DFT results

When a (010)-oriented surface of monoclinic C2 Co1 La1 in Cc (outermost layer C, subsurface LaCoC) is calculated with r2SCAN, the isotropic part of the surface stress tensor (positive for tension) is -0.1 N/m. We ran r2SCAN+rVV10 on rhombohedral Ba2 Cu1 Ir1 in R3m and found that its ΔHf is -0.15 eV/atom. When the (110) surface of Ag3NbSe2S2 in Cmm2 (ending in half a plane of Ag over Se) is calculated with r2SCAN+rVV10, the calculated surface bandgap Eg is 1.34 eV. We ran r2SCAN on orthorhombic Ge2 Ni1 Y1 in Cmcm and found that its atomic volume is 17.6 Å3/atom. When a random substitutional alloy of Nb3Te0.25Rh0.75 in Pm-3n is calculated with r2SCAN, the mean Nb–Te NN distance is 2.92 angstrom and the mean Nb–Rh NN distance is 2.89 angstrom. When a (001)-oriented surface of tetragonal Ag2 Mg1 Se4 Sn1 in I-4 (outermost layer half a layer of AgMg, subsurface 2 Se, from the bulk band edges) is calculated with r2SCAN+rVV10, the conduction band minimum below the vacuum level is 5.42 eV. When a magnesium self-interstitial (Mg_i) in trigonal ordered MgTe0.5S0.5 in P3m1 is calculated with r2SCAN+rVV10 with HSE06 band edges (remark: further charges may be stable), the unpaired-spin count for q = +2 is 0.00 and the unpaired-spin count for q = +1 is 1. When a random substitutional alloy of Re0.75Ru0.25 in P63/mmc is calculated with r2SCAN, the average first-neighbour Ru–Ru interatomic distance is 2.71 angstrom, the mean Ru–Re NN distance is 2.73 angstrom and the average first-neighbour Re–Re interatomic distance is 2.74 angstrom. We ran r2SCAN+rVV10 on monoclinic Cr1 F2 O2 in P21/c and found that its energy above the convex hull is 115 meV/atom, its cohesive energy (E_coh) is 4.27 eV/atom and its theoretical density is 3.31 g cm⁻³. When a (110)-oriented surface of monoclinic Bi1 O4 Ru1 in C2/c (outermost layer O, subsurface Ru and, on the other side, outermost layer O, subsurface Bi) is calculated with r2SCAN, the surface energy averaged over both terminations is 0.92 J/m² and the mean direction-averaged surface stress (tensile positive) is -1.9 N/m. We ran r2SCAN with HSE06 band edges on Ta on W's site in scheelite-type BaWO4 in I41/a (remark: further charges may be stable) and found that its transition level ε(0/-1) measured from the VBM is 1.86 eV and its transition level ε(0/-1) measured down from the CBM is 4.45 eV. When the iridium–yttrium anti-site defect pair in monoclinic Ir2 O12 Y5 in C2/m (charge: 0) is calculated with r2SCAN, the energy required to interchange two atoms on nearby lattice sites is 2.73 eV. When the (011) surface of YCoC2 in Amm2 (ending in half a plane of Y over Co) is calculated with r2SCAN, the work function φ is 2.61 eV. When the (10-11) surface of BaMgNiF6 in P-31c (ending in F over Ni and F, from the bulk band edges) is calculated with r2SCAN+U, the conduction band minimum below the vacuum level is 2.02 eV. When F on S's site in Ag7TaS6 in Pc (site 2a at 0.94 0.25 0.36) is calculated with r2SCAN with HSE06 band edges, the transition level ε(+1/-1) measured from the VBM is 1.54 eV and the transition level ε(+1/-1) measured down from the CBM is 0.15 eV. When a magnesium self-interstitial (Mg_i) in spinel MgSc2Se4 in Fd-3m is calculated with HSE06 (remark: further charges may be stable), the transition level ε(+2/+1) measured from the VBM is 1.90 eV, the transition level ε(+2/+1) measured down from the CBM is 0.13 eV, the transition level ε(+1/0) measured from the VBM is 2.00 eV and the transition level ε(+1/0) measured down from the CBM is 0.03 eV.